triclinic C7H5NTe5 (space group P-1)
functional: M06-SX
remark: doubtful: the cells may differ in a second way, such as a distortion that only some of them made, so their differences needn't come from the stated change
theoretical energy band gap: 0.58 eV

tetragonal Ba2Cu2ZnO2S2 (space group I4/mmm)
functional: HLE17
theoretical energy band gap: 1.63 eV

hexagonal CaSn2Bi2 (space group P63/mmc)
functional: DFT-LDA
theoretical energy band gap: 0.00 eV

stannite-type Cu2ZnSiTe4
functional: optB88-vdW
remark: doubtful: the gap is so narrow that the bands may be crossed or inverted
theoretical energy band gap: 0.06 eV
experiment: band gap 1.47 eV (tetragonal)

NbW2 (space group Fd-3m), on the lattice of ZrW2
functional: GGA-PBEsol
theoretical energy band gap: 0.00 eV

V4TiC5 (space group R-3m), -2% biaxial strain in the (0001) plane
functional: HSE
theoretical energy band gap: 0.00 eV

tetragonal Cd5CrNi2O8 (space group P4/mmm)
functional: r²SCAN
theoretical energy band gap: 0.00 eV

tetragonal LaPd5Al4 (space group P4/mmm)
functional: HSE03
theoretical energy band gap: 0.00 eV

rhombohedral Ni3Te4 (space group R-3m), at 15 GPa
functional: HSE
theoretical energy band gap: 0.00 eV

triclinic C26H10N4 (space group P-1)
functional: r2SCAN+D3(BJ)
theoretical energy band gap: 0.61 eV

rhombohedral Ca4HgSe5 (space group R-3m)
functional: r2SCAN-L
theoretical energy band gap: 1.58 eV

tetragonal Ru13Ir3 (space group P4/mmm)
functional: HSE
theoretical energy band gap: 0.00 eV